With transition-state theory on optB88-vdW//r2SCAN+rVV10, we obtain for tetrakis(dimethylamido)hafnium adsorbed on a full inhibitor layer of (dimethylamino)dimethyl(3,3,3-trifluoropropyl)silane (bound by SiMe2(C2H4CF3)(NMe2) + H* → SiC5H10F3* + C2H7N; 1.7 per nm²) on a-HfO<sub>2</sub> (6.7 OH/nm²) (1.19 nm² supercell, gas pressure 10 Pa) (remark: not checked against measurements; one patch of a glass that a learned potential made; with estimated vibrations) a log10 of the equilibrium fractional coverage by the intact molecule, ignoring reactions (250 °C) of -6.0.

With transition-state theory on r2SCAN+rVV10, we obtain for bis(1-dimethylamino-2-propoxo)copper adsorbed on a full inhibitor layer of (dimethylamino)trimethylsilane (bound by SiMe3(NMe2) + H* → SiC3H9* + C2H7N; 2.8 per nm²) on a-SiO<sub>2</sub> (4.1 OH/nm²) (1.45 nm² supercell, gas pressure 10 Pa) (remark: not checked against measurements; crowded by its periodic images; one patch of a glass that a learned potential made; the slab has a lower form; with estimated vibrations) a log10 of the equilibrium fractional coverage by the intact molecule, ignoring reactions (250 °C) of -9.2.